Calculated properties

DFT (r2SCAN) predicts that HfZr2Sn in P4/mmm has a mean atomic volume of 22.0 Å3/atom.
r²SCAN shifted to the HSE06 gap gives TbPO4 in P21/c a b-axis refractive index at 589 nm of 1.77, a refractive index at 589 nm normal to the ab plane of 1.78 and a n_a(589 nm) of 1.82. Experimentally, TbPO4 (I41/amd) has a refractive index of 1.677 (at 589 nm, in the basal plane).
r²SCAN+rVV10 gives Sb4O2S3 in P-1 a calculated band gap of 0.75 eV.
r²SCAN+rVV10 gives Rb5InS4 in P21/m a calculated smallest valence-to-conduction band separation at the same k-point of 2.50 eV.